Computed values

Mo₆Ta₂Ti (P3̄1m, No. 162) by r²SCAN => cell volume per atom 16.1 Å³ per atom
AlGeMg₂ (P2₁/m, No. 11) by r²SCAN => cell volume per atom 19.3 Å³ per atom
TaV₂W₂ (R3̄m, No. 166) by r²SCAN => minimum W–W interatomic distance 2.64 Å, V–W nearest-neighbor distance 2.66 Å, Ta–W nearest-neighbor distance 2.72 Å
FeScZr₂ (Imm2, No. 44) by r²SCAN => average Bader charge of Sc 1.15 e, average Bader charge of Zr 0.42 e, average Bader charge of Fe -2.00 e